DFT results

* P3121 IrGe4 (10-10) on a P6/mmm NdGa2 (10-11) substrate: r2SCAN+rVV10 ideal work of separation (W_sep) 2.01 J m⁻², minimum atom–atom distance between film and substrate 2.52 Å, ΔΦ (IrGe4 relative to NdGa2) 0.73 eV
* Pnma Ni2Si (101) on an Immm CsO (010) substrate: r2SCAN+rVV10 (remark: this method failed a lab check: work of separation) ideal work of separation (W_sep) 1.29 J m⁻²